DFT results

* Si3N4/GaN stack with interfaces on the polar GaN faces, N atom (bonded to 3 Si at 1.71 to 1.84 Å; 5.7 Å into the amorphous Si3N4 from the interface at the Ga face (0001) of GaN) in a stack: HSE06 (remark: one small model of the interface) ground-state IAO charge of N -1.08 e
* Si3N4/Al0.25Ga0.75N stack with interfaces on the polar Al0.25Ga0.75N faces, N atom (bonded to 3 Si at 1.69 to 1.83 Å; 2.6 Å from the defect's centre; 5.1 Å into the amorphous Si3N4 from the interface at the metal face (0001) of Al0.25Ga0.75N) at an N dangling bond (backed by two Si) (charge 0; spin moment 1 μB; 3.3 Å into the amorphous Si3N4 from the interface at the metal face (0001) of Al0.25Ga0.75N) in a stack: HSE06 (remark: one small model of the interface) ground-state IAO charge of N -1.08 e